Simulation summary

r2SCAN run on Cr3FeAs4 (space group P2/m) finished: mean atomic volume = 17 A^3/atom
r²SCAN+rVV10 run on 1T'-tantalum ditelluride (space group C2/m, No. 12) finished: bulk modulus B0 = 41 GPa
r²SCAN+rVV10 run on ZnSe(110) (F-43m)/WSe2(0001) (P63/mmc) stack finished: interfacial work of separation = 0.241 J/m², shortest film–substrate distance = 3.52 Å, interface dipole = 0.0690 eV
r2SCAN run on Ca3Mo in contact with a-Al2O3 (remark: a learned potential made the glass) finished: vacuum work function of the separated metal slab = 2.78 eV
r2SCAN run on Ca2Sn3O8 (space group R-3m, No. 166) finished: ε_misfit on 4H-SiC(0001) (best match with symmetry retained) = 2.0 %, MCIA on 4H-SiC(0001) (mismatch ≤ 2%) = 33 Å², strain ε of the best simple, symmetry-retaining epitaxial fit to 4H-SiC(0001) = 2.0 %, misfit strain for the best simple match to 4H-SiC(0001) = 2.0 %
r²SCAN+rVV10 run on Fm-3m Pt(111) on Pnnm FeAs2(010), fit 4 finished: shortest film–substrate distance = 2.31 Å, interface dipole = 0.805 eV
r²SCAN+rVV10 run on PtP2(100) (Pa-3)/GaAs(100) (F-43m) stack finished: shortest film–substrate distance = 2.35 Å, interface dipole = 0.286 eV
r²SCAN+rVV10 with HSE06 band edges run on SmSF(001) (P4/nmm)/Na2S(110) (Fm-3m) heterostructure, lattice match 2 (remark: 4f levels left out) finished: hole barrier from SmSF into Na2S = 0.336 eV, electron barrier from Na2S into SmSF = -1.21 eV
r²SCAN+rVV10 with HSE06 band edges run on HfZrO4(001) (P-1) [baddeleyite (001)]/MgTiO3(01-12) (R-3) heterostructure finished: hole barrier from HfZrO4 into MgTiO3 = -0.308 eV, electron barrier from MgTiO3 into HfZrO4 = -0.206 eV
r²SCAN+rVV10 run on NaO(10-10) (P-62m)/CuInS2(110) (I-42d) stack finished: interfacial work of separation = 0.988 J/m², shortest film–substrate distance = 2.18 Å, interface dipole = -2.39 eV
r2SCAN run on film of HfSi on ZnS(110) finished: interface energy E_int = -0.292 J/m²
r²SCAN+rVV10 with HSE06 band edges run on BN(110) (F-43m)/Sb2S3(100) (Pnma) heterostructure finished: hole barrier from BN into Sb2S3 = -1.50 eV, electron barrier from Sb2S3 into BN = 2.51 eV
r²SCAN+rVV10 with HSE06 band edges run on vertical MgAl2Se4/In2Se3-tet heterostructure of monolayers (remark: this method failed a lab check: barrier for holes) finished: hole barrier from In2Se3-tet into MgAl2Se4 = -0.120 eV
r²SCAN+rVV10 with HSE06 band edges run on I41/amd TaBO4(100) on Cmcm BaPdS2(110) finished: hole barrier from TaBO4 into BaPdS2 = -4.21 eV, electron barrier from BaPdS2 into TaBO4 = -0.122 eV
r²SCAN+rVV10 run on Fm-3m ThP(100) on P63/mmc Tc(0001) finished: interfacial work of separation = 2.93 J/m², shortest film–substrate distance = 2.45 Å, Φ(ThP) − Φ(Tc) = -1.86 eV
r2SCAN run on HfSi2 on Si(001), with segregated Ga finished: interface energy E_int = 1.05 J/m²